Computed values

4H-SiC (P63mc), pair made of a carbon vacancy and a phosphorus substitutional on silicon, 4H polytype, charge 0, spin 1/2, on the quasi-cubic site of C and the quasi-cubic site of Si, about Cs symmetry, nucleus: C with 4 Si at 1.88 to 1.91 Å, 4.76 Å from the atom with the most spin, mean of 2 alike by PBEsol on HSE06 geometries → isotropic ¹³C hyperfine coupling a 32.2 MHz, axial ¹³C hyperfine coupling b (A∥ = a + 2b) 4.08 MHz, net spin on the atom (in its Voronoi cell) 0.045 electrons